Calculated properties

## polar orthorhombic (Pca21) ZrO2 with Si on 6.25% of the cation sites, clamped to the polar phase's (001) plane at -1% biaxial strain, in its own lowest orientation, one quasi-random Zr30Si2O64 cell
r²SCAN+rVV10 results
mean Si charge state from Bader partitioning, positive for electron loss: 3.31 e
mean Zr charge state from Bader partitioning, positive for electron loss: 2.69 e
mean O charge state from Bader partitioning, positive for electron loss: -1.36 e